DFT results

- amorphous InGaZnO₄, In atom (bonded to 6 O; 3.30 Å from the defect) at interstitial H (charge -1; as H on metal; nearest metals Zn at 1.7 Å, Ga at 1.9 Å, In at 3.0 Å, In at 3.3 Å and Zn at 3.4 Å): LAK on r2SCAN geometries (remark: such values missed their lab check, which had only other elements; a learned potential made the glass; usually not the lowest form at this charge) ¹¹⁵In C_Q -203 MHz
- indium gallium oxide (amorphous, 3 In per 1 Ga), In atom (bonded to 6 O; to 5 O without the defect; 3.90 Å from the defect) at an O vacancy (charge 0; the missing O was bonded to 3 In; nearest metals In at 1.7 Å, In at 2.0 Å, In at 2.1 Å, In at 3.7 Å and In at 3.7 Å): LAK on r2SCAN geometries (remark: such values missed their lab check, which had only other elements; a learned potential made the glass; the structure isn't a minimum in HSE06; it may ionize in a larger cell) ¹¹⁵In C_Q -418 MHz
- amorphous In₂O₃, In atom (bonded to 5 O at 2.03 to 2.29 Å), defect-free, melt-quenched sample 2: r2SCAN with semicore states (remark: such values missed their lab check, which had only other elements; a learned potential made the glass) ¹¹⁵In C_Q 294 MHz
- amorphous In-Ga-Zn oxide (In:Ga:Zn = 4:1:1), In atom (bonded to 5 O; to 6 O without the defect; 2.43 Å from the defect) at an O vacancy holding one H (charge +1; as H on metal; the missing O was bonded to 3 In and 1 Zn; nearest metals In at 2.0 Å, In at 2.2 Å, Zn at 2.3 Å, In at 2.4 Å and Zn at 3.2 Å): DFT (r2SCAN) (remark: such values missed their lab check, which had only other elements; a learned potential made the glass; the sign means little, as η is near 1) ¹¹⁵In C_Q -87 MHz, asymmetry parameter η of the electric field gradient tensor 0.92
- amorphous In-Ga-Zn oxide (In:Ga:Zn = 3:1:2), In atom (bonded to 5 O; to 6 O without the defect; 2.54 Å from the defect) at an O vacancy holding one H (charge +1; as H on metal; the missing O was bonded to 4 In; nearest metals In at 2.1 Å, In at 2.3 Å, In at 2.3 Å, In at 2.5 Å and Ga at 3.5 Å): DFT (r2SCAN) (remark: such values missed their lab check, which had only other elements; a learned potential made the glass) ¹¹⁵In C_Q 233 MHz, asymmetry parameter η of the electric field gradient tensor 0.30
- amorphous In-Ga-Zn oxide (In:Ga:Zn = 2:1:1), In atom (bonded to 6 O; 3.88 Å from the defect) at interstitial H (charge -1; as a hydroxyl; nearest metals Zn at 2.5 Å, Zn at 2.6 Å, Ga at 2.7 Å, In at 2.8 Å and Ga at 3.0 Å): HSE06 on r2SCAN geometries (remark: such values missed their lab check, which had only other elements; a learned potential made the glass; the structure isn't a minimum in HSE06; metals trap two of the electrons, and in HSE06 such forms are almost never as stable as charge +1; includes a lasting rearrangement of the glass) ¹¹⁵In C_Q -336 MHz
- indium zinc oxide (amorphous, 1 In per 1 Zn), In atom (bonded to 5 O; to 4 O without the defect; 2.70 Å from the defect) at interstitial H (charge +1; as a hydroxyl; nearest metals Zn at 2.3 Å, Zn at 2.5 Å, In at 2.7 Å, Zn at 2.7 Å and In at 2.9 Å): LAK on r2SCAN geometries (remark: such values missed their lab check, which had only other elements; a learned potential made the glass; includes a lasting rearrangement of the glass; the sign means little, as η is near 1) ¹¹⁵In C_Q -125 MHz
- amorphous phase of In-Ga-Zn-O with 1:3:2 cation stoichiometry, In atom (bonded to 5 O; 3.85 Å from the defect) at interstitial H (charge +1; as a hydroxyl; nearest metals Ga at 2.5 Å, Ga at 2.6 Å, In at 2.9 Å, In at 3.3 Å and Zn at 3.5 Å): LAK on r2SCAN geometries (remark: such values missed their lab check, which had only other elements; a learned potential made the glass; the sign means little, as η is near 1) ¹¹⁵In C_Q 225 MHz